| Formula | Space group | Case | Method | Result |
|---|---|---|---|---|
| Rb₂Zn₄As₃H | P-3m1 | - | DFT-HSE06 | calculated smallest direct gap 0.74 eV |
| Zr₂NCl₂ | R-3m | - | rev-vdW-DF2 | average volume per atom 17.9 A^3/atom |
| CsSb2Br7 | Fmm2 | - | r2SCAN+rVV10 | magnetization M 0.00 μB/atom |
| LiAlSn₂As₄ | I-4 | gap: G0W0, wavelength: 589, thickness: 100 | G0W0@r2SCAN | one-shot GW gap E_g to which the spectrum is adjusted 1.50 eV |